Calculations on cleavage along a (0001) plane doped with Se at Co sites in Co (space group P6_3/mmc) (selenium sheet concentration 4.78/nm², equivalent to 1 in every 4 primitive planar cells, neutral supercell, split at an interlayer distance of 1.98 Å) with RPBE on rescaled PBEsol geometries (remark: not checked against measurements) yield a change in rigid work of separation per Se atom relative to the pure crystal of -1.79 eV, an ideal cleavage strength (rigid separation, estimated at the opening where the PBEsol stress peaks) of 20.1 GPa and an estimated change in peak cohesive stress (σ_max − σ_max,pure)/σ_max,pure at the PBEsol peak-traction opening of -30.6 %. With r²SCAN, we obtain for cleavage along a (111) plane doped with Se at Al sites in Al (space group Fm-3m) (selenium sheet concentration 3.63/nm², equivalent to 1 in every 4 primitive planar cells, neutral supercell, split at an interlayer distance of 2.30 Å) (remark: not checked against measurements) a change in rigid work of separation per Se atom relative to the pure crystal of -1.13 eV, a maximum traction under rigid separation of 8.19 GPa and a change in peak cohesive stress (σ_max − σ_max,pure)/σ_max,pure of -39.9 %.